Calculated properties

Calculations on CdB2GeO6 (space group R-3, No. 148) with GGA-PBEsol (remark: without LO-TO splitting) yield an ω_max(Γ) of 1229 1/cm. With WC, we obtain for Au3TaSe2Te2 (space group Cmm2, No. 35) (remark: doubtful: it includes the strain energy of another functional's geometry) a ΔH_f of -0.24 eV/atom. Calculations on V6AgNi (space group Pm-3) with GGA-PBEsol (remark: doubtful) yield a ρ(300 K) of 176.0 micro-ohm cm. With rVV10, we obtain for Al3As3Si3SeS2 (space group P31m, No. 157) a m_h* (harmonic average over directions) of 0.353 m_0, a polycrystalline shear modulus in the Voigt-Reuss-Hill approximation of 19.82 GPa, a Hill-averaged Young's modulus of 49.91 GPa, a highest Γ-point phonon frequency of the simulation cell of 481.9 1/cm, an alloy formation enthalpy from the P3m1 parent compounds AlAsSiS and AlAsSiSe of -1.749 meV atom⁻¹ and an isotropic Poisson ratio (VRH) of 0.259.